Computed values

Calculations on Si dangling-bond defect of the Si_2O≡Si type near the interface of SiO2 on Si(001) (1.2 Å into the Si from interface 1, total charge 0, reaction: Si-H + HCl → Si-Cl + H2) with DFT-r2SCAN (remark: one path at one site in one model; the reactants have a lower arrangement; only H's modes are counted; not checked against measurements) yield a ZPE correction to the forward barrier (H) of -0.059 eV, a zero-point vibrational energy (ZPVE) correction to the forward barrier height, deuterium case of -0.042 eV, a zero-point energy correction to the reverse barrier for hydrogen of 0.065 eV, a ZPE correction to the reverse activation energy (D) of 0.046 eV, a zero-point energy contribution to ΔE of reaction, with hydrogen of -0.124 eV and a zero-point energy correction to the reaction energy, with deuterium of -0.088 eV.